{"compound": "SrCa2Ga2Al2", "space_group": "R-3m", "method": "r²SCAN", "average interband ε₂ between 800 and 2500 nm": 9.1}
{"compound": "orthorhombic Sc2MgIr3", "space_group": "Cmmm", "method": "r²SCAN", "interband contribution to ε_2 at 0.5 eV": 55, "interband contribution to ε_2 at 0.75 eV": 17, "interband contribution to ε_2 at 1 eV": 11, "interband contribution to ε_2 at 1.25 eV": 23, "interband contribution to ε_2 at 1.5 eV": 26, "interband contribution to ε_2 at 2 eV": 14}
{"compound": "monoclinic Ca5GaBi6", "space_group": "C2/m", "method": "r2SCAN+rVV10", "mean atoms-in-molecules (AIM) charge on Ca [e]": 1.35, "mean atoms-in-molecules (AIM) charge on Ga [e]": -0.08, "mean atoms-in-molecules (AIM) charge on Bi [e]": -1.12}
{"compound": "Ca6PdO8", "space_group": "Fm-3m", "method": "r²SCAN", "calcium electric field gradient (V_zz) [×10²¹ V/m²]": 3.20, "Ca quadrupolar asymmetry parameter η_Q": 0.55, "magnitude of C_Q(Ca) [MHz]": 3.16, "position of the highest-frequency peak in the calcium NQR spectrum [MHz]": 0.656, "palladium electric field gradient (V_zz) [×10²¹ V/m²]": 0.00}
{"compound": "monoclinic Sc2Ru3Al2", "space_group": "C2/m", "method": "r²SCAN", "reflectance at 450 nm [%]": 50, "reflectance at 550 nm [%]": 54, "reflectance at 633 nm [%]": 55, "reflectance at 650 nm [%]": 55}
{"compound": "cubic K2HfTeO6", "space_group": "Fm-3m", "method": "r²SCAN", "minimum Te–O interatomic distance [angstrom]": 1.93, "minimum Hf–O interatomic distance [angstrom]": 2.08, "minimum K–O interatomic distance [angstrom]": 2.83}
{"compound": "CaMg4Ga2", "space_group": "P42/mnm", "method": "r²SCAN", "calcium electric field gradient (V_zz) [×10²¹ V/m²]": -1.11, "Ca quadrupolar asymmetry parameter η_Q": 0.02, "magnitude of C_Q(Ca) [MHz]": 1.09, "position of the highest-frequency peak in the calcium NQR spectrum [MHz]": 0.234, "magnesium electric field gradient (V_zz) [×10²¹ V/m²]": 1.09, "Mg quadrupolar asymmetry parameter η_Q": 0.04}
{"compound": "hexagonal Er5Sb3", "space_group": "P6_3/mcm", "method": "r2SCAN+rVV10", "resistivity–mean free path product along the worst axis [×10⁻¹⁶ Ω m²]": 31.9, "spin polarisation of the current [%]": 11}